First-principles data

Q: What does r²SCAN+rVV10 give for a substrate-free Hf0.5Zr0.5O2 film with a thickness of 2 cation layers, cut parallel to the (111) plane of the polar Pca21 crystal (polar axis ∥ c, alternating Hf/Zr planes, relaxed in-plane cell, as-cut areas, clean, +/− faces from as-cut P) (remark: not checked against measurements; the film left that phase as it relaxed, and what it became depends on the search)?
A: The lower principal in-plane strain from the bulk's lattice (positive if tensile) is -8.26 %, the higher principal in-plane strain from the bulk's lattice (positive if tensile) is -5.74 % and the energy gained by relaxing the in-plane lattice is 278.1 meV per cation.

Q: What does r²SCAN+rVV10 give for a substrate-free HfO2 film with a thickness of 5 cation layers, cut parallel to the (111) plane of the polar Pca21 crystal (polar axis c, in-plane lattice relaxed, with areas as cut, with 1 × (OH⁻ added on the positive face and H⁺ added on the negative face) per 45 Å² cell) (remark: not checked against measurements)?
A: The lower principal in-plane strain from the bulk's lattice (positive if tensile) is -2.57 %, the higher principal in-plane strain from the bulk's lattice (positive if tensile) is -0.27 % and the energy gained by relaxing the in-plane lattice is 20.8 meV per cation.

Task: estimate the r²SCAN+rVV10 result for a free-standing (001) slab of monoclinic (P21/c) ZrO2 with 2 cation layers (lattice relaxed parallel to the surface, original as-cut areas, both faces bare) (remark: not checked against measurements; the film left that phase as it relaxed, and what it became depends on the search).
Answer: lower principal in-plane strain from the bulk's lattice (positive if tensile) -10.24 %, higher principal in-plane strain from the bulk's lattice (positive if tensile) 7.58 % and energy gained by relaxing the in-plane lattice 845.0 meV per cation